Calculated properties

According to r²SCAN, Cr on Al's site in InAl7N8 in Cm (an ordered alloy, on the 4b site with 4 N neighbours at a mean 1.89 Å) has a nearest-neighbor Cr-N distance (charge state +1) of 1.84 Å, a displacement of Cr from the lattice site in charge state +1 of 0.02 Å, a nearest-neighbor Cr-N distance (charge state 0) of 1.93 Å, a displacement of Cr from the lattice site in charge state 0 of 0.06 Å, a nearest-neighbor Cr-N distance (charge state -1) of 2.03 Å and a displacement of Cr from the lattice site in charge state -1 of 0.14 Å.